Relaxed structures from a DFT study of interstitial Ta in MgZnSe2 (P-4m2)

They can include metastable forms and reference structures, such as a clean host or a free molecule. Learned potentials proposed many of the starting structures, and made any amorphous part.

A periodic cell (Mg12Se24TaZn12, charge -3, net moment 2 μB), relaxed in r2SCAN+rVV10 with forces of up to 0.18 eV/Å left:
49
Lattice="-4.0806 -8.1612 -5.8158 4.0806 -8.1612 5.8158 -8.1612 4.0806 5.8158" pbc="T T T"
Zn -2.162 -10.26 -3.04
Zn -6.168 -6.154 -2.825
Se -2.252 -8.255 -1.685
Se -6.185 -4.089 -1.701
Se -6.322 -8.261 -1.616
Se -2.048 -4.374 -1.481
Se -2.053 -11.922 -1.253
Mg -4.242 -4.089 -0.174
Mg -4.314 -8.326 -0.121
Mg -8.069 -4.188 -0.075
Mg -0.301 -8.249 -0.032
Mg 0.071 -12.196 0.112
Mg -4.172 -12.009 0.253
Se -4.503 -6.181 1.24
Se -0.095 -14.382 1.445
Se -8.303 -6.234 1.449
Se -0.147 -2.282 1.492
Se -8.219 -2.13 1.478
Se -4.134 -2.223 1.569
Se 0.155 -10.226 1.655
Se -3.89 -10.006 1.68
Zn -2.372 -7.15 1.79
Ta -0.185 -7.74 2.839
Zn -10.276 -2.18 2.78
Zn -5.927 -10.21 2.874
Zn -6.284 -6.309 2.884
Zn -6.208 -2.21 2.911
Zn -2.156 -2.189 2.951
Zn 1.164 -5.765 3.677
Zn -1.414 -5.712 3.679
Se -6.316 -4.294 4.203
Se -6.114 -0.055 4.158
Se -6.101 -12.315 4.33
Se 2.032 -8.542 4.375
Se -6.074 -8.202 4.399
Se -1.975 -8.789 4.542
Se -2.322 -3.804 4.757
Mg -8.109 -0.241 5.747
Mg -3.967 -8.165 5.823
Mg -8.167 3.932 5.801
Mg -0.005 -8.246 5.935
Mg -4.195 -0.235 5.895
Mg -4.644 -3.851 6.157
Se -7.068 -2.239 6.783
Se -4.016 -6.111 7.319
Se 0.021 -6.103 7.306
Se -3.982 -1.967 7.704
Zn -5.96 -6.441 8.743
Zn -1.981 -6.121 8.697

A periodic cell (Mg12Se24TaZn12, charge -2, net moment 1 μB), relaxed in r2SCAN+rVV10 with forces of up to 0.15 eV/Å left:
49
Lattice="-4.0806 -8.1612 -5.8158 4.0806 -8.1612 5.8158 -8.1612 4.0806 5.8158" pbc="T T T"
Zn -2.153 -10.272 -3.032
Zn -6.146 -6.108 -2.832
Se -6.165 -4.049 -1.693
Se -2.254 -8.274 -1.65
Se -6.339 -8.228 -1.641
Se -2.05 -4.401 -1.498
Se -2.081 -11.96 -1.259
Mg -4.223 -4.109 -0.162
Mg -4.358 -8.292 -0.139
Mg -8.079 -4.187 -0.099
Mg -0.276 -8.235 -0.049
Mg 0.035 -12.205 0.121
Mg -4.168 -11.972 0.272
Se -4.447 -6.171 1.301
Se -0.079 -14.378 1.454
Se -8.288 -6.21 1.465
Se -8.203 -2.15 1.477
Se -4.14 -2.19 1.531
Se -0.133 -2.232 1.487
Se 0.224 -10.199 1.647
Se -3.941 -9.956 1.689
Zn -2.414 -7.365 1.831
Zn -6.019 -10.184 2.839
Zn -10.254 -2.22 2.784
Ta -0.166 -7.825 2.87
Zn -6.278 -6.247 2.905
Zn -6.188 -2.178 2.902
Zn -2.157 -2.136 2.897
Zn -1.436 -5.788 3.672
Zn 1.135 -5.855 3.821
Se -6.276 -4.227 4.248
Se -6.113 -0.06 4.196
Se -6.115 -12.289 4.303
Se 2.032 -8.605 4.339
Se -6.13 -8.181 4.382
Se -1.979 -8.717 4.519
Se -2.252 -3.811 4.665
Mg -8.136 -0.169 5.734
Mg -4.034 -8.215 5.81
Mg -8.163 3.956 5.79
Mg 0.004 -8.19 5.944
Mg -4.172 -0.199 5.896
Mg -4.464 -3.947 6.083
Se -7.273 -2.175 6.909
Se -3.955 -6.169 7.298
Se 0.03 -6.065 7.319
Se -4.071 -2.006 7.634
Zn -5.886 -6.51 8.718
Zn -1.958 -6.133 8.729

A periodic cell (Mg12Se24TaZn12, charge -2, net moment 3 μB), relaxed in r2SCAN+rVV10 with forces of up to 0.16 eV/Å left:
49
Lattice="-4.0806 -8.1612 -5.8158 4.0806 -8.1612 5.8158 -8.1612 4.0806 5.8158" pbc="T T T"
Zn -2.145 -10.217 -2.985
Zn -2.116 -6.201 -2.979
Zn -6.193 -6.161 -2.834
Se -6.211 -4.101 -1.696
Se -6.345 -8.285 -1.641
Se -2.227 -8.212 -1.6
Se -2.075 -4.244 -1.504
Se -2.076 -12.021 -1.324
Mg -4.262 -4.088 -0.181
Mg -0.167 -8.365 -0.115
Mg -4.359 -8.322 -0.143
Mg -8.093 -4.141 -0.069
Mg -4.12 -12.006 0.268
Se -4.48 -6.181 1.236
Se -0.088 -14.402 1.488
Se -8.306 -6.185 1.469
Se -0.114 -2.265 1.511
Se -8.237 -2.105 1.512
Se 0.055 -10.319 1.594
Se -4.127 -2.253 1.588
Se -3.894 -9.974 1.668
Zn -2.45 -7.196 1.944
Ta -0.187 -7.919 2.83
Zn -5.958 -10.183 2.851
Zn -6.276 -6.293 2.865
Zn -6.21 -2.161 2.907
Zn -2.133 -2.224 2.938
Zn 1.276 -5.833 3.417
Zn -1.263 -5.863 3.856
Se -6.225 -4.272 4.172
Se -6.13 -0.031 4.179
Se -6.113 -12.276 4.312
Se 2.032 -8.391 4.412
Se -6.073 -8.19 4.372
Se -1.987 -8.783 4.62
Se -2.238 -3.883 4.716
Mg -8.14 -0.2 5.735
Mg -8.125 3.932 5.84
Mg -8.106 -8.228 5.857
Mg -4.016 -8.143 5.865
Mg -4.193 -0.166 5.885
Mg -0.002 -8.277 6.01
Mg -4.527 -3.861 6.09
Se -7.159 -2.271 6.751
Se -4.071 -6.08 7.347
Se -0.016 -6.1 7.305
Se -4.018 -1.95 7.652
Zn -6.05 -6.296 8.728
Zn -2.018 -6.1 8.713

A periodic cell (Mg24Se48TaZn24, charge -2, net moment 1 μB), relaxed in r2SCAN+rVV10:
97
Lattice="0 8.1612 11.6317 8.1612 -12.2419 0 8.1612 12.2419 0" pbc="T T T"
Mg 8.063 -8.163 0.022
Mg 8.143 -4.097 0.008
Mg 12.208 -4.035 0.012
Mg 16.3 0.008 0.022
Mg 7.995 4.031 0.002
Mg 4.047 -4.183 0.129
Mg 4.067 0.008 0.065
Mg 8.173 0.024 0.111
Mg 12.132 4.188 0.12
Se 8.85 6.094 1.191
Se 3.893 2.139 1.428
Se 8.18 -10.192 1.549
Se 8.181 -6.133 1.535
Se 8.12 -2.082 1.546
Se 12.201 -1.999 1.531
Se 12.429 2.028 1.49
Se 8.095 10.202 1.536
Se 4.049 -2.051 1.553
Se 8.489 2.017 1.624
Se 4.016 6.22 1.557
Se 12.222 6.119 1.698
Zn 5.791 3.491 2.017
Zn 6.119 -6.149 2.857
Zn 10.177 -6.112 2.929
Zn 10.154 -2.134 2.91
Zn 10.514 1.703 2.943
Zn 6.055 10.305 2.937
Zn 10.158 10.323 2.884
Zn 6.084 -2.07 3.031
Zn 2.018 2.124 2.98
Zn 14.353 2.075 2.969
Ta 7.973 4.339 2.95
Zn 6.2 6.18 2.997
Zn 8.93 6.48 3.86
Se 6.108 -0.012 4.194
Se 6.099 -4.157 4.324
Se 10.133 -4.12 4.346
Se 2.039 0.081 4.325
Se 10.224 3.708 4.304
Se 14.329 4.091 4.341
Se 6.008 8.326 4.348
Se 10.223 -0.214 4.404
Se 14.284 0.058 4.357
Se 2.095 4.133 4.367
Se 10.104 8.463 4.486
Se 6.186 3.392 4.655
Mg 4.175 0.011 5.767
Mg 8.049 0.08 5.759
Mg 12.229 4.085 5.782
Mg 12.23 8.162 5.837
Mg 8.094 -4.026 5.866
Mg 12.251 -0.02 5.896
Mg 0.034 4.113 5.859
Mg 4.142 4.068 5.914
Mg 8.207 4.239 5.912
Mg 4.001 8.207 5.862
Mg 8.177 12.284 5.864
Mg 8.007 8.295 5.954
Se 12.213 6.109 7.346
Se 12.227 10.214 7.341
Se 8.165 -6.087 7.368
Se 8.111 -1.971 7.356
Se 4.038 1.999 7.404
Se 8.147 2.089 7.378
Se 12.227 2.068 7.352
Se 4.105 6.16 7.376
Se 4.03 10.197 7.428
Se 8.17 14.324 7.385
Se 8.133 6.236 7.471
Se 8.102 10.303 7.457
Zn 6.076 -1.991 8.742
Zn 6.109 2.035 8.748
Zn 10.159 2.059 8.703
Zn 2.055 6.136 8.745
Zn 14.275 6.122 8.72
Zn 10.22 10.221 8.745
Zn 6.109 14.317 8.708
Zn 10.12 -2.03 8.758
Zn 6.097 6.133 8.847
Zn 10.2 6.154 8.784
Zn 6.054 10.235 8.802
Zn 10.195 14.252 8.819
Se 10.066 0.035 10.081
Se 2.069 4.117 10.115
Se 10.186 4.092 10.112
Se 14.258 4.101 10.126
Se 2.028 8.172 10.14
Se 10.187 8.183 10.15
Se 14.286 8.166 10.084
Se 10.133 12.197 10.141
Se 5.985 12.302 10.093
Se 6.013 0.009 10.161
Se 6.071 4.073 10.163
Se 6.124 8.209 10.205
Mg 12.26 8.178 11.611
Mg 3.906 12.386 11.579
Mg 8.168 16.322 11.612

A periodic cell (Mg24Se48TaZn24, charge -2, net moment 1 μB), relaxed in r2SCAN+rVV10:
97
Lattice="0 8.1612 11.6317 8.1612 -12.2419 0 8.1612 12.2419 0" pbc="T T T"
Mg 8.069 -8.164 0.013
Mg 8.144 -4.076 0.006
Mg 16.308 0.015 0.002
Mg 4.068 -4.189 0.114
Mg 4.049 0.06 0.079
Mg 8.122 0.073 0.09
Mg 12.141 4.158 0.096
Se 8.927 6.123 1.127
Se 3.701 6.078 1.248
Se 8.187 -10.196 1.536
Se 8.131 -6.126 1.518
Se 4.087 -2.051 1.514
Se 8.137 -2.041 1.526
Se 12.237 -2.044 1.531
Se 12.361 2.01 1.494
Se 4.161 2.075 1.538
Se 8.152 10.213 1.545
Se 8.314 2.076 1.63
Se 12.226 6.099 1.675
Zn 5.747 4.985 1.83
Zn 2.155 2.063 2.818
Zn 6.097 -6.156 2.868
Zn 10.108 -6.201 2.937
Zn 10.158 -2.122 2.902
Zn 10.374 1.761 2.877
Zn 14.335 2.096 2.93
Ta 7.937 4.429 2.884
Zn 10.242 10.345 2.884
Zn 6.109 10.405 2.891
Zn 6.098 -2.039 3.011
Zn 6.751 6.509 3.645
Zn 9.332 6.417 3.703
Se 6.114 0.002 4.207
Se 10.179 -4.154 4.287
Se 6.135 -4.141 4.289
Se 2.057 0.084 4.311
Se 10.186 3.747 4.338
Se 2.083 4.05 4.325
Se 14.314 4.095 4.34
Se 10.206 -0.175 4.364
Se 14.287 0.106 4.36
Se 6.161 3.482 4.5
Se 10.246 8.454 4.468
Se 6.047 8.573 4.535
Mg 8.139 -4.087 5.811
Mg 4.176 0.003 5.76
Mg 8.05 0.019 5.766
Mg 4.145 4.043 5.849
Mg 0.041 4.077 5.833
Mg 12.227 4.089 5.79
Mg 12.231 -0.014 5.872
Mg 8.129 4.113 5.926
Mg 3.971 8.172 5.897
Mg 12.333 8.18 5.866
Mg 8.164 8.279 5.938
Mg 8.2 12.276 5.851
Se 8.172 -6.12 7.349
Se 8.101 -2.045 7.313
Se 12.219 2.069 7.348
Se 12.211 6.114 7.347
Se 4.05 2 7.378
Se 8.133 2.017 7.392
Se 4.11 6.109 7.351
Se 8.139 6.188 7.406
Se 4.012 10.195 7.404
Se 12.235 10.222 7.351
Se 8.15 10.288 7.442
Se 8.172 14.308 7.383
Zn 10.094 -2.082 8.715
Zn 6.09 -2.02 8.728
Zn 10.165 2.045 8.715
Zn 2.06 6.114 8.731
Zn 14.277 6.114 8.702
Zn 6.077 10.193 8.745
Zn 6.105 14.294 8.703
Zn 6.09 2.024 8.754
Zn 6.11 6.127 8.809
Zn 10.176 6.159 8.764
Zn 10.236 10.22 8.76
Zn 10.206 14.237 8.796
Se 10.024 -0.028 10.023
Se 5.967 12.252 10.037
Se 6.02 -0.017 10.145
Se 2.095 4.103 10.086
Se 6.088 4.073 10.142
Se 10.175 4.104 10.086
Se 14.287 4.089 10.107
Se 2.03 8.143 10.116
Se 14.277 8.146 10.086
Se 10.126 12.196 10.144
Se 6.098 8.182 10.166
Se 10.165 8.176 10.151
Mg 3.862 12.069 11.506
Mg 12.225 4.119 11.585
Mg 12.241 8.149 11.614
Mg 7.945 12.223 11.606
Mg 8.198 16.355 11.591

A periodic cell (Mg24Se48TaZn24, charge +3, net moment 2 μB), relaxed in r2SCAN+rVV10:
97
Lattice="0 8.1612 11.6317 8.1612 -12.2419 0 8.1612 12.2419 0" pbc="T T T"
Mg 8.17 -8.16 0.009
Mg 8.158 -4.059 0.014
Mg 0.023 -0.001 0.024
Mg 8.153 -0.001 0.025
Mg 4.084 3.983 0.003
Mg 8.167 4.08 0.006
Mg 8.186 8.178 0.011
Mg 12.27 -4.37 0.201
Mg 12.239 0.321 0.206
Se 12.247 -2.023 1.285
Se 8.157 -10.199 1.522
Se 8.174 -6.108 1.505
Se 4.086 -2.042 1.522
Se 8.132 -2.034 1.516
Se 4.095 1.982 1.535
Se 8.196 2.042 1.525
Se 8.157 6.13 1.507
Se 12.246 6.17 1.53
Se 8.198 10.206 1.513
Se 4.084 5.923 1.645
Se 12.253 2.255 1.679
Zn 10.151 -6.162 2.947
Zn 6.128 -6.101 2.881
Zn 6.087 -2.033 2.932
Zn 10.137 -2.021 2.87
Zn 2.055 2.013 2.89
Zn 6.137 2.007 2.891
Zn 6.178 6.073 2.948
Zn 10.201 6.142 2.878
Zn 6.19 10.219 2.87
Zn 10.242 10.211 2.93
Zn 10.163 2.088 2.982
Zn 14.352 2.09 2.979
Se 10.246 -4.052 4.22
Se 6.074 8.186 4.217
Se 6.116 -4.087 4.295
Se 2.033 -0.002 4.3
Se 6.158 -0.006 4.304
Se 10.226 -0.012 4.261
Se 14.277 -0.011 4.258
Se 2.053 4.04 4.291
Se 6.133 4.035 4.291
Se 10.2 4.142 4.326
Se 14.306 4.139 4.327
Se 10.198 8.156 4.29
Mg 8.196 -3.995 5.731
Mg 8.117 8.242 5.73
Mg 4.095 0.036 5.786
Mg 8.194 -0.003 5.829
Mg 12.254 -0.026 5.795
Mg 0.034 4.024 5.799
Mg 8.152 4.022 5.799
Mg 4.092 4.065 5.814
Mg 12.252 4.053 5.801
Mg 4.08 8.189 5.808
Mg 12.235 8.214 5.785
Mg 8.155 12.237 5.817
Se 8.347 -6.091 7.212
Se 7.982 6.148 7.211
Se 12.255 2.036 7.319
Se 4.091 6.132 7.307
Se 4.085 10.21 7.348
Se 12.249 10.217 7.32
Se 8.163 -2.049 7.365
Se 4.094 2.038 7.352
Se 8.197 2.04 7.379
Se 12.238 6.138 7.447
Se 8.163 10.194 7.357
Se 8.153 14.276 7.371
Zn 14.65 6.139 8.592
Zn 9.847 6.154 8.577
Zn 6.102 -1.95 8.67
Zn 10.214 -2.027 8.725
Zn 6.125 2.031 8.723
Zn 10.249 1.967 8.689
Zn 6.115 10.215 8.724
Zn 10.224 10.284 8.654
Zn 6.104 14.204 8.68
Zn 10.222 14.264 8.72
Zn 2.135 6.128 8.755
Zn 6.044 6.135 8.765
Se 6.129 -0.004 10.122
Se 10.212 0.008 10.122
Se 2.031 4.074 10.088
Se 6.153 4.081 10.095
Se 10.315 4.177 10.091
Se 14.199 4.161 10.089
Ta 12.248 6.137 10.079
Se 10.302 8.106 10.096
Se 14.188 8.103 10.101
Se 2.028 8.171 10.102
Se 6.147 8.177 10.106
Se 6.122 12.249 10.121
Se 10.205 12.226 10.114
Mg 4.088 4.101 11.612
Mg 4.085 8.141 11.622
Mg 12.244 12.328 11.627

A periodic cell (Mg24Se48TaZn24, charge +1, net moment 2 μB), relaxed in r2SCAN+rVV10:
97
Lattice="0 8.1612 11.6317 8.1612 -12.2419 0 8.1612 12.2419 0" pbc="T T T"
Mg 4.062 -4.037 0.006
Mg 8.184 8.202 0.006
Se 8.015 -10.346 1.329
Se 4.229 1.908 1.339
Se 8.16 -6.16 1.478
Se 8.153 -2.058 1.49
Se 12.248 -2.056 1.491
Se 4.029 -1.923 1.539
Se 8.181 2.029 1.472
Se 12.222 2.035 1.477
Se 4.083 6.083 1.483
Se 8.151 6.123 1.483
Se 12.252 6.128 1.479
Se 8.217 10.318 1.541
Ta 2.039 0.253 1.688
Zn 10.199 -6.021 2.831
Zn 10.202 5.98 2.825
Zn 6.125 -6.143 2.869
Zn 6.147 -2.016 2.909
Zn 10.201 -2.03 2.876
Zn 6.172 1.994 2.873
Zn 10.2 1.983 2.861
Zn 14.241 1.994 2.871
Zn 6.114 6.105 2.876
Zn 6.097 10.228 2.909
Zn 10.21 9.902 3.05
Zn 2.053 2.379 3.053
Se 6.116 -4.088 4.239
Se 10.2 3.996 4.236
Se 6.101 4.05 4.238
Se 14.306 4.052 4.238
Se 6.119 8.157 4.245
Se 10.197 -4.046 4.263
Se 6.152 -0.004 4.291
Se 10.205 -0.022 4.272
Se 14.257 -0.003 4.291
Se 10.199 7.922 4.325
Se 10.206 11.983 4.32
Se 2.049 4.305 4.393
Mg 8.158 4.015 5.743
Mg 12.245 4.014 5.741
Mg 8.15 -4.089 5.781
Mg 4.109 -0.014 5.795
Mg 8.191 -0.025 5.828
Mg 12.217 -0.033 5.83
Mg 4.126 4.114 5.85
Mg 16.287 4.115 5.845
Mg 8.128 8.118 5.806
Mg 12.268 8.116 5.804
Mg 4.079 8.152 5.782
Mg 8.14 12.229 5.794
Se 8.176 -2.073 7.343
Se 4.079 2.038 7.309
Se 8.158 2.027 7.329
Se 12.247 2.022 7.326
Se 8.183 6.042 7.265
Se 12.217 6.04 7.264
Se 4.061 10.161 7.349
Se 8.179 10.184 7.282
Se 12.218 10.183 7.284
Se 8.174 14.279 7.307
Se 8.182 -6.089 7.367
Se 4.066 6.155 7.365
Zn 6.089 -2.026 8.644
Zn 6.166 6.032 8.635
Zn 14.236 6.031 8.634
Zn 6.149 10.215 8.646
Zn 6.115 2.029 8.705
Zn 10.203 2.052 8.696
Zn 10.197 6.086 8.68
Zn 10.197 10.188 8.695
Zn 6.133 14.269 8.696
Zn 10.206 14.275 8.697
Zn 10.197 -2.034 8.75
Zn 2.046 6.134 8.777
Se 6.306 8.109 9.923
Se 14.089 8.111 9.919
Se 10.198 8.134 10.043
Se 6.107 -0.019 10.057
Se 10.201 0.01 10.087
Se 2.044 4.076 10.104
Se 6.095 4.067 10.101
Se 10.2 4.075 10.09
Se 6.135 12.223 10.057
Se 10.201 12.233 10.066
Se 6.148 16.306 10.095
Se 2.04 8.199 10.288
Mg 4.355 8.105 11.407
Mg 16.041 8.096 11.399
Mg 8.147 -0.043 11.573
Mg 8.152 4.055 11.6
Mg 12.248 4.056 11.601
Mg 8.204 8.142 11.604
Mg 12.194 8.149 11.605
Mg 4.094 12.205 11.574
Mg 8.162 12.238 11.588
Mg 12.238 12.241 11.587

A periodic cell (Mg24Se48TaZn24, charge +5), relaxed in r2SCAN+rVV10 with forces of up to 0.11 eV/Å left:
97
Lattice="0 8.1612 11.6317 8.1612 -12.2419 0 8.1612 12.2419 0" pbc="T T T"
Mg 7.875 -7.882 0.004
Mg 4.114 -4.128 0.025
Mg 8.141 -4.034 0.002
Mg 12.266 -4.03 0.002
Mg 4.355 -0.279 0.008
Mg 16.04 -0.278 0.01
Ta 2.038 2.046 0.002
Mg 8.136 8.115 0.027
Se 8.257 -10.197 1.422
Se 3.985 2.048 1.419
Se 8.172 -2.03 1.537
Se 12.242 -2.03 1.539
Se 8.196 2.038 1.456
Se 12.215 2.036 1.464
Se 12.233 6.104 1.547
Se 8.151 -6.033 1.591
Se 4.094 -2.122 1.605
Se 8.182 6.105 1.55
Se 4.1 6.21 1.592
Se 8.15 10.121 1.604
Zn 6.064 -6.071 2.925
Zn 10.206 -6.036 2.907
Zn 6.185 -2.082 2.925
Zn 10.207 -2.024 2.898
Zn 10.204 2.046 2.887
Zn 10.209 6.101 2.936
Zn 6.189 6.166 2.917
Zn 10.203 10.121 2.938
Zn 6.063 10.15 2.938
Zn 6.621 2.032 3.216
Zn 13.789 2.027 3.222
Zn 2.059 2.055 3.288
Se 6.116 -4.09 4.333
Se 10.204 -4.047 4.295
Se 6.104 -0.019 4.293
Se 10.206 0.012 4.268
Se 10.201 4.049 4.285
Se 6.102 4.097 4.266
Se 14.303 4.095 4.271
Se 2.043 4.167 4.315
Se 10.203 8.131 4.308
Se 6.127 8.157 4.334
Se 6.141 12.22 4.302
Se 10.203 12.185 4.313
Mg 8.175 -4.107 5.787
Mg 8.185 -0.007 5.782
Mg 12.223 -0.011 5.794
Mg 4.113 4.084 5.835
Mg 8.159 4.099 5.793
Mg 12.245 4.098 5.793
Mg 16.293 4.08 5.837
Mg 4.068 8.141 5.793
Mg 12.227 8.146 5.831
Mg 8.177 8.151 5.832
Mg 4.09 0.02 5.864
Mg 8.156 12.262 5.869
Se 8.093 -2.048 7.326
Se 8.133 2.029 7.324
Se 12.273 2.03 7.327
Se 4.055 2.066 7.342
Se 8.191 6.101 7.333
Se 12.237 6.098 7.335
Se 4.148 10.193 7.341
Se 8.176 10.199 7.327
Se 12.221 10.2 7.317
Se 8.192 14.308 7.349
Se 8.151 -6.112 7.359
Se 4.103 6.133 7.356
Zn 10.198 -2.038 8.362
Zn 10.201 2.555 8.382
Zn 2.046 5.589 8.418
Zn 6.039 -2.038 8.709
Zn 6.08 2.1 8.7
Zn 6.176 6.06 8.712
Zn 14.237 6.061 8.707
Zn 10.213 6.162 8.715
Zn 6.204 10.2 8.729
Zn 10.201 10.201 8.708
Zn 6.164 14.341 8.702
Zn 10.206 14.227 8.754
Se 6.04 0.017 10.034
Se 6.199 8.142 10.04
Se 14.206 8.149 10.038
Se 6.197 12.26 10.041
Se 6.122 4.078 10.116
Se 10.204 4.129 10.143
Se 14.289 4.078 10.117
Se 10.202 8.175 10.077
Se 10.2 12.212 10.096
Se 10.193 -0.087 10.217
Se 2.037 8.254 10.227
Se 10.204 16.257 10.176
Mg 8.209 8.122 11.615
Mg 12.195 8.124 11.617
Mg 8.2 12.283 11.626
Mg 12.2 12.277 11.626
Mg 4.346 12.532 11.622

A periodic cell (Mg24Se48TaZn24, net moment 1 μB), relaxed in r2SCAN+rVV10:
97
Lattice="0 8.1612 11.6317 8.1612 -12.2419 0 8.1612 12.2419 0" pbc="T T T"
Mg 3.99 -3.963 0.111
Mg 12.266 -3.959 0.107
Mg 4.031 -0.082 0.063
Mg 12.246 -0.078 0.054
Se 8.175 10.048 0.816
Se 8.133 -10.22 1.515
Se 8.134 -6.116 1.495
Se 8.147 -2.037 1.524
Se 4.064 2.048 1.481
Se 8.139 2.025 1.485
Se 12.208 2.047 1.481
Se 4.018 6.106 1.459
Se 12.236 6.102 1.468
Se 8.129 6.16 1.535
Se 3.864 -2 1.705
Se 12.425 -1.996 1.698
Zn 6.029 -2.04 2.81
Zn 10.263 -2.047 2.819
Zn 2.044 2.224 2.846
Zn 14.225 2.222 2.849
Zn 6.098 -6.054 2.878
Zn 10.162 -6.058 2.884
Zn 6.094 1.931 2.869
Zn 10.178 1.925 2.866
Zn 5.969 5.837 2.867
Zn 10.287 5.823 2.879
Ta 8.136 8.71 2.904
Zn 6.614 10.668 3.363
Zn 9.641 10.668 3.391
Se 6.082 -4.047 4.263
Se 10.193 -4.05 4.266
Se 6.144 -0.053 4.268
Se 10.143 -0.059 4.268
Se 6.104 3.905 4.299
Se 10.161 3.894 4.308
Se 2.013 4.189 4.286
Se 14.253 4.193 4.285
Se 6.137 7.798 4.3
Se 10.125 7.787 4.307
Se 2.086 0.424 4.494
Se 14.194 0.42 4.494
Mg 8.135 -4.059 5.77
Mg 4.177 0.029 5.838
Mg 8.142 0.03 5.83
Mg 12.108 0.028 5.838
Mg 4.054 4.072 5.808
Mg 8.128 4.074 5.842
Mg 12.214 4.067 5.81
Mg 16.292 4.098 5.807
Mg 4.061 8.163 5.786
Mg 12.211 8.16 5.781
Mg 8.13 8.13 5.942
Mg 8.139 12.322 5.879
Se 8.13 -6.09 7.315
Se 8.144 -2.035 7.315
Se 4.14 2.05 7.345
Se 12.137 2.047 7.35
Se 4.07 6.128 7.31
Se 12.191 6.126 7.306
Se 4.103 10.204 7.296
Se 12.186 10.199 7.295
Se 8.139 2.053 7.392
Se 8.127 6.077 7.42
Se 8.142 10.229 7.353
Se 8.133 14.346 7.393
Zn 10.241 14.256 8.641
Zn 6.082 -2.037 8.662
Zn 10.209 -2.039 8.667
Zn 2.014 6.131 8.682
Zn 14.245 6.129 8.674
Zn 6.102 10.191 8.743
Zn 10.185 10.185 8.74
Zn 6.028 14.253 8.655
Zn 6.113 2.079 8.793
Zn 10.163 2.087 8.798
Zn 6.063 6.105 8.759
Zn 10.193 6.106 8.754
Se 2.139 4.041 9.985
Se 14.125 4.046 9.989
Se 2.073 8.184 10.043
Se 14.204 8.18 10.038
Se 6.114 -0.023 10.08
Se 10.167 -0.019 10.078
Se 6.065 8.159 10.123
Se 10.211 8.155 10.122
Se 10.177 12.25 10.079
Se 6.106 12.256 10.09
Se 6.043 4.102 10.186
Se 10.217 4.109 10.184
Mg 8.132 16.067 11.207
Mg 8.137 -3.971 11.45
Mg 8.139 -0.01 11.619
Mg 8.129 4.107 11.629
Mg 8.138 8.133 11.599
Mg 4.045 12.229 11.574
Mg 8.147 12.218 11.605
Mg 12.232 12.231 11.574

A periodic cell (Mg24Se48TaZn24, charge +2, net moment 3 μB), relaxed in r2SCAN+rVV10:
97
Lattice="0 8.1612 11.6317 8.1612 -12.2419 0 8.1612 12.2419 0" pbc="T T T"
Se 8.196 -10.293 1.495
Se 8.159 -6.152 1.502
Se 12.247 -2.05 1.497
Se 8.155 -2.049 1.496
Se 4.053 -1.948 1.498
Ta 2.041 0.003 1.52
Se 4.05 1.952 1.496
Se 8.15 2.036 1.498
Se 12.254 2.036 1.501
Se 4.085 6.091 1.503
Se 8.156 6.141 1.506
Se 12.246 6.14 1.51
Se 8.189 10.296 1.498
Zn 10.202 -6.046 2.845
Zn 6.125 -6.124 2.887
Zn 6.169 -2.011 2.927
Zn 10.202 -2.034 2.883
Zn 6.163 2.013 2.929
Zn 10.201 2.005 2.878
Zn 14.246 2.01 2.928
Zn 10.199 6.036 2.857
Zn 6.118 6.119 2.887
Zn 6.073 10.228 2.928
Zn 2.044 2.298 3.046
Zn 10.203 9.962 3.046
Se 6.118 -4.072 4.253
Se 10.202 -4.06 4.266
Se 2.04 0.016 4.254
Se 6.145 -0.002 4.3
Se 10.201 -0.015 4.272
Se 14.257 -0.004 4.302
Se 10.2 4.03 4.25
Se 6.095 4.07 4.257
Se 14.312 4.069 4.255
Se 10.197 8.026 4.347
Se 6.121 8.168 4.256
Se 2.046 4.223 4.363
Mg 8.161 -4.073 5.783
Mg 4.115 0.033 5.804
Mg 8.195 -0.021 5.835
Mg 12.204 -0.025 5.836
Mg 8.158 4.032 5.765
Mg 12.246 4.033 5.761
Mg 8.114 8.141 5.834
Mg 12.282 8.142 5.827
Mg 4.078 8.164 5.788
Mg 8.128 12.275 5.805
Mg 4.119 4.111 5.863
Mg 16.292 4.111 5.858
Se 4.086 2.048 7.337
Se 8.155 2.029 7.333
Se 12.246 2.026 7.33
Se 8.172 6.066 7.287
Se 12.222 6.068 7.282
Se 8.188 10.226 7.277
Se 12.211 10.225 7.274
Se 8.165 14.29 7.334
Se 8.18 -6.079 7.36
Se 8.182 -2.068 7.356
Se 4.071 6.162 7.367
Se 4.055 10.169 7.359
Zn 6.087 -1.989 8.638
Zn 14.247 6.06 8.646
Zn 6.148 10.253 8.639
Zn 6.128 2.033 8.726
Zn 10.201 2.059 8.694
Zn 6.155 6.056 8.666
Zn 10.196 6.09 8.691
Zn 10.2 10.21 8.699
Zn 6.116 14.275 8.715
Zn 10.205 14.262 8.706
Zn 10.198 -2.02 8.759
Zn 2.042 6.102 8.752
Se 6.308 8.162 9.947
Se 14.093 8.16 9.941
Se 10.201 8.152 10.041
Se 6.121 -0.017 10.095
Se 10.202 0.013 10.096
Se 2.042 4.067 10.095
Se 6.112 4.077 10.107
Se 10.2 4.074 10.095
Se 14.29 4.08 10.094
Se 6.12 12.227 10.091
Se 10.203 12.234 10.091
Se 2.04 8.159 10.286
Mg 4.368 8.16 11.42
Mg 16.033 8.161 11.417
Mg 8.168 -0.015 11.596
Mg 4.067 4.086 11.61
Mg 8.162 4.061 11.613
Mg 12.243 4.061 11.608
Mg 8.222 8.156 11.617
Mg 12.18 8.157 11.616
Mg 4.074 12.229 11.595
Mg 12.239 12.25 11.617
Mg 8.162 12.25 11.613
Mg 8.171 16.332 11.603
